Calculated properties

Q: What does r2SCAN meta-GGA give for the (1 0 0) facet of ordered Mg₀.₅Zn₁.₅Ga (Immm, No. 71) (terminated by MgZn₃Ga₂ over MgZn₃Ga₂)?
A: The surface energy γ is 0.9 J/m².

Task: estimate the r2SCAN with HSE06 band edges result for Al-site Mg in ordered Ga₀.₇₅Al₀.₂₅N (Pm, No. 6) (remark: further charges may be stable).
Answer: number of unpaired electrons per defect of charge 0 1 and number of unpaired electrons per defect of charge -1 0.00